Formula	Symmetry	Case	Theory	Remark	Result
Au₅Cu₂(001) surface	#15	film thickness 7.3 Å	DFT-r2SCAN	doubtful: the cells may differ in a second way, such as a distortion that only some of them made, so their differences needn't come from the stated change	vacuum work function 4.90 eV
Hf4ZrSe8Te2	-	neutral Zr-on-Hf antisite (site 2 of 4) in a sheet, 30-atom cell, from the pure elements	PET-OMat-S (machine-learned potential)	doubtful	defect formation energy -0.03 eV
SrRh2Bi2	P21/m	(010) surface, 9.5 Å film	WC	doubtful: it includes the strain energy of another functional's geometry	surface energy σ 0.75 J m⁻²
GeP	-	neutral P-on-Ge antisite in a sheet, 48-atom cell, P-rich	r2SCAN+D3(BJ)-ATM	-	defect formation energy 1.26 eV
TaAl	I41/amd	Ga substituting for Al, 1 in 18	DFT-PBEsol	-	average DOS within approximately ±0.4 eV of the Fermi level 0.585 states/eV per atom
TlTe (thallium monotelluride)	#15	point defect Zn(Tl), site fraction 1/16	DFT-r2SCAN	-	ΔE_sub 0.05 eV
BaGa	#194	-	BEEF-vdW	doubtful: it includes the strain energy of another functional's geometry	formation energy from the elements -0.32 eV per atom
CuSiO₃ (copper(II) metasilicate)	#51	-	DFT-HSE06	not the ground state	computed energy of the lowest unoccupied state relative to the highest occupied state 3.805 eV; largest atomic spin magnetic moment 0.777 μB
ordered W₀.₅Mo₀.₅S₁.₅Se₀.₅	#187	point defect Ti(W) (site 2 of 2), site fraction 1/6	MVS	doubtful: the moment doesn't fit the electron count, so bands are partly filled on this k-mesh	total magnetization of the cell 0.728 μB; largest atomic spin magnetic moment 0.159 μB
MgZrRh(100) surface	#62	film thickness 11.1 Å	DFT-r2SCAN	-	surface energy σ 1.85 J m⁻²
Y₂Cr₂C₃(010) surface	#12	film thickness 6.7 Å	DFT-r2SCAN	-	mean distance to the closest neighbouring atom 2.040 Å; distance between the top and bottom atomic planes of the slab 5.127 Å; minimum interatomic distance 1.841 Å
BSF	#11	neutral point defect V(F), 24 atoms per supercell	HSE06+D3	doubtful	computed width of the largest electronic gap close to EF 2.281 eV
Al₂SiS	#122	-	optB88-vdW	-	computed width of the largest electronic gap close to EF 1.228 eV; computed energy of the lowest unoccupied state relative to the highest occupied state 1.228 eV
Y₄Au₅In(110) surface	#123	film thickness 7.5 Å	DFT-r2SCAN	-	surface energy σ 0.95 J m⁻²
Ra₂VNbO₆	#139	point defect La(Ra), site fraction 1/6	SOGGA	not the ground state	average DOS within approximately ±0.4 eV of the Fermi level 0.373 states/eV per atom; spin polarization near EF 37.44 %; total magnetization of the cell 4.185 μB; largest atomic spin magnetic moment 1.531 μB
CsIBr₂ (cesium dibromoiodate(I))	#166	(112̄0) surface plane, film thickness 6.4 Å	rev-vdW-DF2	-	conduction band minimum below the vacuum level 4.34 eV